Simulation summary

compound & symmetry & case & functional & result \\
\hline
Cu$_{2}$LuO$_{4}$ & I4$_{1}$/a, No. 88 & neutral $\mathrm{V_{Lu}}$ defect, 28-atom supercell & r2SCAN & average DOS within approximately ±0.4 eV of the Fermi level 0.285 states/eV per atom; spin polarization near E$_{F}$ 19.01 %; total spin moment m$_{s}$ of the cell 0.604 μB; largest atomic spin magnetic moment 0.119 μB \\
Nb$_{4}$Ta$_{3}$CN$_{6}$ & I4mm, No. 107 & $\mathrm{O_{N}}$ defect (site 3 of 6), 16.7% O doping & PBEsol & average DOS within approximately ±0.4 eV of the Fermi level 0.407 states/eV per atom \\
monoclinic Cu$_{2}$SiS$_{3}$ & - & - & HSE06 & Si–neighbour distance averaged over the 4 closest atoms 2.151 Å \\
Al5GaP5As & P1 & - & PET-OMAD-S (machine-learned potential) & K$_{0}$ 79 GPa \\